film of RuIn3(101) on SnO2(110) / r2SCAN+rVV10 with HSE06 band edges / valence offset (film less substrate): 2.76 eV / conduction offset (film less substrate): 0.463 eV
film of YN(100) on SnO2(100), fit 2 / r2SCAN+rVV10 with HSE06 band edges / valence offset (film less substrate): 2.81 eV / conduction offset (film less substrate): 1.02 eV
film of ferroelectric orthorhombic ZrO2(110) on Ba3MgNb2O9(11-20) / r2SCAN+rVV10 with HSE06 band edges / valence offset (film less substrate): 0.179 eV / conduction offset (film less substrate): 1.42 eV
film of BiOI(001) on InGaN2(100) [wurtzite (11-20)] / r2SCAN+rVV10 with HSE06 band edges / valence offset (film less substrate): -2.03 eV / conduction offset (film less substrate): -1.61 eV
film of MgO(100) on CoF2(110) / r2SCAN+rVV10 with HSE06 band edges / valence offset (film less substrate): -0.201 eV / conduction offset (film less substrate): 1.52 eV
Fm-3m K2Se(110) on F-43m GaAs(100), fit 2 / r2SCAN+rVV10 with HSE06 band edges / valence offset (film less substrate): -1.03 eV / conduction offset (film less substrate): 0.624 eV
film of tetragonal PbTiO3(100) on tetragonal ZrO2(001) / r2SCAN+rVV10 with HSE06 band edges / valence offset (film less substrate): 1.92 eV / conduction offset (film less substrate): -0.910 eV
film of Bi2O2Se(101) on HfSiO4(100) / r2SCAN+rVV10 with HSE06 band edges / valence offset (film less substrate): 2.78 eV / conduction offset (film less substrate): -3.56 eV
film of ThS2(011) on LaSb5O12(10-14) / r2SCAN+rVV10 with HSE06 band edges / valence offset (film less substrate): 2.22 eV / conduction offset (film less substrate): -0.832 eV
film of LuNbO4(22-1) on cubic HfO2(111) / r2SCAN+rVV10 with HSE06 band edges / valence offset (film less substrate): -0.472 eV / conduction offset (film less substrate): -0.701 eV
film of rhombohedral GeTe(11-20) on WSe2(0001) / r2SCAN+rVV10 with HSE06 band edges / valence offset (film less substrate): 0.386 eV / conduction offset (film less substrate): -0.325 eV
P42/mnm TiO2(101) on Ima2 Ca2Al2O5(010) / r2SCAN+rVV10 with HSE06 band edges / valence offset (film less substrate): -0.605 eV / conduction offset (film less substrate): -2.52 eV